Calculated properties

crystal & space group & system & functional & result \\
\hline
W2CrO9 & Cmmm & - & DFT (PBE) & formation energy -1.8 eV/atom \\
Ti3CrN4 & Pm-3m & - & vdW-DF-C09 & volume 9 Å³/atom \\
CuAu-ordered Al0.5Ga0.5As & No. 115 & +3% biaxial strain in the (110) plane & DFT (PBE) & energy relative to the unstrained cell 13.14 meV/atom; mean in-plane stress, positive in tension 2.900 GPa \\
Ge1 Ir2 Pt2 Si3 & No. 6 & - & PET-OMat-S (machine-learned potential) & lowest optical phonon at the zone centre (negative if imaginary) 54.76 cm⁻¹ \\